Computed values

Compound  Space group  Case  Functional  Remark  Result
monoclinic SnZn2Cu4GeSeS3Te4  Cm  -  DFT-PBEsol  -  volume 23.3 Å³/atom
(110) cubic FeRuTiGe surface  F-43m  10.4 Å thick  PET-OMat-S (machine-learned potential)  -  surface energy 2.17 J/m2
orthorhombic CuPt3Mn  Cmcm  -  r2SCAN+rVV10  not the ground state; doubtful: it includes the strain energy of another functional's geometry  formation energy -0.39 eV/atom
(100) tetragonal AlTaY surface  P4/nmm  10.1 Å thick  DFT-PBEsol  -  surface energy 1.72 J/m2
cubic VKCl6  F-43m  neutral vanadium vacancy (Vac_V), calculated in a cell of 32 atoms  HSE12s  doubtful  theoretical widest gap near the Fermi level 1.161 eV; theoretical gap between filled and empty levels 1.161 eV
monoclinic Sn3AsTe2  C2/m  -  DFT-HSE06  -  density of states within about 0.4 eV of the Fermi level 0.373 states/eV per atom
tetragonal Zn11Yb  I41/amd  gold at the zinc position (Au_Zn) (site 1 of 3), 1 out of 22  DFT-r2SCAN  -  lattice constant a 10.50 Å; lattice constant c 6.692 Å; mean distance from the doped site to its 12 nearest neighbours 2.819 Å; change in volume per atom 0.677 %
Hf5Fe2Au  I4/mcm  Nb substituting for Hf (14-fold site), 1 in 20  HISS  -  density of states within about 0.4 eV of the Fermi level 0.523 states/eV per atom
PdSe6I2  P-1  -  r2SCAN+D3(BJ)  -  volume 28.8 Å³/atom
(11-20) rhombohedral Sn4MgTe5 surface  R-3m  8.8 Å thick  SCAN+rVV10  -  electron affinity 3.94 eV
MoWO6  P4mm  neutral Mo vacancy, 32-atom cell, from the pure elements  DFT-r2SCAN  doubtful: the cell's symmetry or starting geometry may have kept it from a lower structure  formation energy 17.08 eV
monoclinic AlGa3Sb4  Pm  indium at the aluminum position (In_Al), 1 out of 4  DFT-HSE06  -  substitution energy 0.21 eV
cubic AgAuZrMg  F-43m  -  DFT-r2SCAN  -  lattice constant a 6.695 Å
Hf2GaC  R-3m  (11-20) surface, 4.9 Å film  rev-vdW-DF2  -  work function 3.65 eV
(100) orthorhombic Zn5Ti2Si surface  Pbam  10.9 Å thick  DFT-PBEsol  -  density of states within about 0.2 eV of the Fermi level 0.622 states/eV per atom
A15-type V3Ge  -  -  OFR2  -  density of states within about 0.4 eV of the Fermi level 1.246 states/eV per atom